compound	symmetry	method	distance to the next valence band [eV]
rhombohedral FLaO	R-3m, no. 166	r2SCAN	0.61
O10Pb2Ta3Tl	P4/mmm, no. 123	r2SCAN	0.13
BaS4SnSr2	Imma, no. 74	r2SCAN+rVV10	0.14
MoRb2Se4	Pnma, no. 62	r2SCAN+rVV10	0.00